First-principles data

GeC3 (P-4m2); GFN1-xTB (tight binding); theoretical electronic band gap: 3.23 eV
trigonal Cu3Ni6SbSn2 (P-3m1); hybrid DFT (HSE06); theoretical electronic band gap: 0.00 eV
Rh (Fm-3m), (001) surface, 17.0 Å film; optB88-vdW; theoretical electronic band gap: 0.00 eV; vs measured: bulk Rh (Fm-3m): band gap 0 eV (a metal, no gap)
orthorhombic Br2I2K2Te (Fmmm); DD-r2SCANH; theoretical electronic band gap: 3.15 eV
La3Zn2Al (P4/mmm), (110) surface, 13.0 Å film; DFT (r2SCAN); theoretical electronic band gap: 0.00 eV
Hf2CoNiSi2Ge2 (Pm); DFT (PBEsol); theoretical electronic band gap: 0.00 eV
Ag2Cu2O6Te, (010) thin film, thickness ≈ 9 Å, indices referred to the ordered cell; hybrid DFT (HSE06) (remark: not the ground state; doubtful); theoretical electronic band gap: 1.69 eV
ZrTi5C6 (C2/m); r2SCAN-L; theoretical electronic band gap: 0.00 eV
monoclinic rhodium bromide (RhBr3) (C2/m), 2D slab, 3L; DFT-LDA; theoretical electronic band gap: 1.17 eV
(101) tetragonal IrNiSn4 surface (P4/mmm), film thickness 14.5 Å; r2SCAN+rVV10; theoretical electronic band gap: 0.00 eV
In2GaAl2N5 (F222); revM06; theoretical electronic band gap: 3.93 eV
orthorhombic CaCuNSr (Cmcm); DFT (PBEsol); theoretical electronic band gap: 0.00 eV
(110) tetragonal In4MnRh5 surface (P4/mmm), film thickness 6.7 Å; HSE03; theoretical electronic band gap: 0.00 eV
(110) tetragonal GaNi2Ti surface (P4/mmm), film thickness 4.3 Å; hybrid DFT (HSE06); theoretical electronic band gap: 0.00 eV
(110) cubic AgAuMgTi surface (F-43m), film thickness 11.4 Å; GAM; theoretical electronic band gap: 0.00 eV
(010) monoclinic AsB3PSb surface (Cm), film thickness 3.4 Å; hybrid DFT (HSE06); theoretical electronic band gap: 1.94 eV